Calculated properties

We ran DFT-PBEsol on adsorbed Ni cluster of size n = 3 on Si(111) whose top Si atoms each carry one H (lowest-energy isomer located, incl. any surface reaction) (remark: the same calculation in r2SCAN+rVV10 missed its lab check; an atom lies within the surface; includes the cost of raising sunken adatoms to the surface; it reacts with the surface, and a lower structure may well be missing) and found that its binding energy per atom against isolated adatoms (positive if bound) is -0.01 eV.